Simulation summary

Br2Cl4PdTl2(100) surface in I4/mmm, 13.9 Å thick
functional: vdW-DF-C09
remark: doubtful: it includes the strain energy of another functional's geometry
surface formation energy: 0.27 J m-2

Al2Cr2V3(10-11) surface in R-3m, 14.3 Å thick
functional: DFT (r2SCAN)
remark: doubtful
surface formation energy: 2.56 J m-2

CoFe2Mn2(10-11) surface in R-3m, 6.3 Å thick
functional: MEAM (force field)
surface formation energy: 1.98 J m-2

CuIr(010) surface in C2/m, 8.0 Å thick
functional: PET-OMat-S (machine-learned potential)
surface formation energy: 2.02 J m-2

Rh5V4(100) surface in I4/mmm, 8.0 Å thick
functional: HSE12
remark: doubtful: it includes the strain energy of another functional's geometry
surface formation energy: 2.68 J m-2

GaSi2Y2(100) surface in Immm, 4.0 Å thick
functional: SCAN+rVV10
remark: doubtful: it includes the strain energy of another functional's geometry
surface formation energy: 1.39 J m-2

O4Sr2Ta(100) surface in I4/mmm, 4.0 Å thick
functional: MACE-MPA-0 (machine-learned potential)
surface formation energy: 0.37 J m-2

RbNa4I5 in C2/m, (010) surface, 4.6 Å film
functional: DFT (LDA)
remark: doubtful: it includes the strain energy of another functional's geometry
surface formation energy: 0.23 J m-2

AuIn8(101) surface in I4/mmm, 8.2 Å thick
functional: DFT (r2SCAN)
remark: doubtful: this method may have relaxed the cell to another structure than the given one
surface formation energy: 0.33 J m-2

Al2NiSr(11-20) surface in R3m, 10.5 Å thick
functional: DFT (r2SCAN)
surface formation energy: 1.03 J m-2

Pb2O3 in R-3, (11-20) surface, 8.6 Å film
functional: PET-OMAD-S (machine-learned potential)
surface formation energy: 0.61 J m-2

Al2Ca3Ga4(010) surface in C2/m, 8.8 Å thick
functional: hybrid DFT (HSE06)
remark: doubtful: it includes the strain energy of another functional's geometry
surface formation energy: 1.02 J m-2